Within r²SCAN, tantalum metal in Im-3m, #229 (in compression along [111], other stresses relaxed) (remark: past the first instability in r2SCAN) is found to have a distance between the Ta-Ta neighbours that the load stretches most (at 10% compressive strain) of 2.937 Å, a distance between the Ta-Ta neighbours that the load stretches most (at 12% compressive strain) of 2.952 Å, a distance between the Ta-Ta neighbours that the load stretches most (at 14% compressive strain) of 2.965 Å, a distance between the Ta-Ta neighbours that the load stretches most (at 16% compressive strain) of 2.977 Å, a distance between the Ta-Ta neighbours that the load stretches most (at 18% compressive strain) of 2.992 Å and a distance between the Ta-Ta neighbours that the load stretches most (at 20% compressive strain) of 3.002 Å.